Simulation summary

Pd (Fm-3m), coherent twin boundary on (111), under 2% tensile biaxial strain in the plane by PBEsol on r2SCAN geometries (remark: not checked against measurements) => fault energy per unit area 89.8 mJ/m²
InP (#216), (110) antiphase boundary, slid off the ideal structure parallel to the fault plane, biaxially compressed by 2% in that plane by r²SCAN (remark: not checked against measurements) => fault energy per unit area 501 mJ/m²
AlAs (#216), coherent (111) twin boundary, rotational twin, p-type, carrier concentration 10×10^20 cm^-3 by LDA on r2SCAN geometries (remark: not checked against measurements) => fault energy per unit area 6.4 mJ/m²
CuPd (#221), (110) antiphase boundary, 1/2[1-11] translation, with the structure then moved off ideal parallel to the fault plane by LDA on r2SCAN geometries (remark: the same calculation in r2SCAN missed its lab check) => fault energy per unit area 146 mJ/m²
AlN (P63mc), inversion domain boundary of the type IDB* on (10-10), under 2% compressive biaxial strain in the plane by r²SCAN (remark: not checked against measurements) => fault energy per unit area 309 mJ/m²
InN (#186), (0001) intrinsic stacking fault with ...ABABCBCB... stacking, 10×10²⁰ h⁺/cm³ in the valence band by r²SCAN (remark: not checked against measurements) => fault energy per unit area 41.1 mJ/m²
intrinsic stacking fault on (111) in a random diamond-cubic Si0.917Sn0.083 alloy, before any segregation by r²SCAN (remark: this method missed its lab check) => fault energy 48.2 mJ/m²
BN (#216), intrinsic SF on (111) by PBEsol on r2SCAN geometries => fault energy per unit area 178 mJ/m²
OZn (#186), intrinsic I$_{2}$ fault on the (0001) plane, n = 2×10²⁰ cm⁻³ by HSE06 on r2SCAN geometries (remark: not checked against measurements) => fault energy per unit area 79.0 mJ/m²
Os (#194), intrinsic I$_{2}$ fault on the (0001) plane, 2% biaxial tensile strain in the plane by RPBE on r2SCAN geometries (remark: not checked against measurements) => fault energy per unit area 811 mJ/m²
Ru (#225), coherent (111) twin boundary, ε$_{⊥}$ = +3% (tension positive), energies as enthalpies at the resulting constant normal stress by LDA on r2SCAN geometries (remark: not checked against measurements) => fault energy per unit area -172 mJ/m²
Au (Fm-3m), coherent twin boundary on (111), under 2% tensile biaxial strain in the plane by RPBE on r2SCAN geometries (remark: not checked against measurements) => fault energy per unit area 27.4 mJ/m²
Ge (Fd-3m), intrinsic stacking fault on (111), with 2×10²⁰ free holes per cm³ by HSE06 on r2SCAN geometries (remark: not checked against measurements) => fault energy per unit area 66.1 mJ/m²
Re (#194), (0001) intrinsic stacking fault with ...ABABCBCB... stacking, ε$_{⊥}$ = +3% (tension positive), energies as enthalpies at the resulting constant normal stress by r²SCAN (remark: not checked against measurements) => fault energy per unit area 39.4 mJ/m²
GaP (#216), (110) antiphase boundary, translated parallel to the fault from the ideal position, compressed 3% perpendicular to it at constant stress, mechanical work included by LDA on r2SCAN geometries (remark: not checked against measurements) => fault energy per unit area 508 mJ/m²
C (Fd-3m), intrinsic stacking fault on (111), with 2×10²⁰ free electrons per cm³ by PBEsol on r2SCAN geometries (remark: not checked against measurements) => fault energy per unit area 258 mJ/m²
GaAs (F-43m), antiphase boundary on (110), after sliding sideways from the ideal structure, with 2×10²⁰ free electrons per cm³ by PBEsol on r2SCAN geometries (remark: not checked against measurements) => fault energy per unit area 414 mJ/m²
Si (#227), coherent (111) twin boundary, 10×10²⁰ h⁺/cm³ in the valence band by r²SCAN (remark: not checked against measurements) => fault energy per unit area 15.8 mJ/m²
BeO (#186), intrinsic I$_{2}$ fault on the (0001) plane, 2% biaxial tensile strain in the plane by PBEsol on r2SCAN geometries (remark: not checked against measurements) => fault energy per unit area 96.0 mJ/m²
CSi (#186), T2-type planar fault (I3) lying on (0001) by HSE06 on r2SCAN geometries (remark: not checked against measurements) => fault energy per unit area -46.3 mJ/m²
Ti (#194), (0001) intrinsic stacking fault with ...ABABCBCB... stacking, 2% biaxial tensile strain in the plane by RPBE on r2SCAN geometries (remark: not checked against measurements) => fault energy per unit area 171 mJ/m²
intrinsic fault in the (111) stacking of a random fcc Ir$_{0.5}$Pt$_{0.5}$ alloy, before any segregation by PBEsol on r2SCAN geometries (remark: the same calculation in r2SCAN missed its lab check) => fault energy 350 mJ/m²
AsIn (#216), (110) antiphase boundary, laterally shifted from the ideal geometry, n = 2×10²⁰ cm⁻³ by HSE06 on r2SCAN geometries (remark: not checked against measurements; the cell has little or no gap) => fault energy per unit area 434 mJ/m²
AsB (#216), (110) antiphase boundary, laterally shifted from the ideal geometry, p = 10×10²⁰ cm⁻³ by r²SCAN (remark: not checked against measurements) => fault energy per unit area 306 mJ/m²
SZn (#216), coherent (111) twin boundary, rotational twin, p-type, carrier concentration 2×10^20 cm^-3 by LDA on r2SCAN geometries (remark: not checked against measurements) => fault energy per unit area 7.8 mJ/m²
the intrinsic stacking fault on (111) in a random fcc Cu0.25Au0.75 alloy, without segregation by PBEsol on r2SCAN geometries (remark: the same calculation in r2SCAN missed its lab check) => fault energy 47.9 mJ/m²
Zr (P63/mmc), I2 stacking fault on (0001) by r²SCAN (remark: not checked against measurements) => fault energy per unit area 286 mJ/m², unrelaxed fault energy 287 mJ/m²
GaSb (#216), coherent (111) twin boundary, rotation twin, 2% biaxial tensile strain in the plane by r²SCAN (remark: not checked against measurements) => fault energy per unit area 29.5 mJ/m²
MoSi2 (I4/mmm), stacking fault on (110), with a shift of 1/4[1-11], under 3% tensile strain along the plane's normal, counting the work against that constant stress by PBEsol on r2SCAN geometries (remark: the same calculation in r2SCAN missed its lab check) => fault energy per unit area 366 mJ/m²
SeZn (#216), shifted (110) antiphase boundary, with an in-plane translation away from the ideal structure by LDA on r2SCAN geometries (remark: not checked against measurements) => fault energy per unit area 496 mJ/m²
InSb (#216), (112) antiphase boundary, rigidly shifted along the boundary plane from the ideal structure, averaged over two inequivalent boundaries by PBEsol on r2SCAN geometries (remark: not checked against measurements; the two boundaries charge each other, so it depends on their spacing) => fault energy per unit area 273 mJ/m²
CdTe (#216), three-layer twin on (111), upper and lower faces combined by HSE06 on r2SCAN geometries (remark: not checked against measurements) => fault energy per unit area 9.1 mJ/m²